Computed values

Crystal & Space group & System & Theory & Remark & Result \\
\hline
rocksaline MgMoN₂ & - & Mn incorporated on the Mg sublattice (Mn_Mg), 25% Mn-doped & r2SCAN+rVV10 & - & net spin magnetization integrated over the cell 5 μ_B; largest atomic spin magnetic moment 4.200 μ_B \\
Ga₄Al₂N₃P₃ & R3, No. 146 & neutral vacancy on the Ga sublattice (V_Ga) (next to 3 N and 1 P), periodic cell with 24 atoms & r2SCAN & - & net spin magnetization integrated over the cell 1 μ_B; largest atomic spin magnetic moment 0.235 μ_B \\
KAg₂AlF₆ & R3̄, No. 148 & Ca incorporated on the K sublattice (Ca_K), 1-in-4 replacement & optB88-vdW & doubtful & net spin magnetization integrated over the cell 0.336 μ_B; largest atomic spin magnetic moment 0.013 μ_B \\
In₄Ga₃AlP₈ & Cm, No. 8 & neutral vacancy on the Ga sublattice (V_Ga) (site 1 of 2), periodic cell with 32 atoms & LDA & doubtful: the moment doesn't fit the electron count, so bands are partly filled on this k-mesh & net spin magnetization integrated over the cell 0.802 μ_B; largest atomic spin magnetic moment 0.496 μ_B \\
BaLaF5 & C2/c & neutral Cu interstitial, 28-atom cell & optB88-vdW & - & net spin magnetization integrated over the cell 1 μ_B; largest atomic spin magnetic moment 0.451 μ_B \\
YScGa₂N₄ & P2/m, No. 10 & neutral vacancy on the N sublattice (V_N) (next to 3 Ga, 1 Sc and 2 Y), periodic cell with 32 atoms & MS-B86bl & - & net spin magnetization integrated over the cell 0.999 μ_B; largest atomic spin magnetic moment 0.165 μ_B \\
L12 Ni₃Fe & - & Bi incorporated on the Ni sublattice (Bi_Ni), 1-in-24 replacement & PBEsol & doubtful & net spin magnetization integrated over the cell 36.86 μ_B \\
calcite CaCO3 & R-3c & B substituting for C, 1 in 8 & optB88-vdW & - & net spin magnetization integrated over the cell 0.994 μ_B; largest atomic spin magnetic moment 0.247 μ_B \\